First-principles data

* orthorhombic Y3ZrN4 (201) surface in Cmmm: BEEF-vdW, on RPBE's structures E_ads(O) from BEEF-vdW -0.50 eV
* moncheite (PtTe2), (0001) surface plane: BEEF-vdW, on RPBE's structures E_ads(O) from BEEF-vdW 2.07 eV, BEEF-vdW-computed energy of adsorption for OOH 4.28 eV, BEEF-vdW adsorption energy difference E_ads(O) − E_ads(OOH) -2.21 eV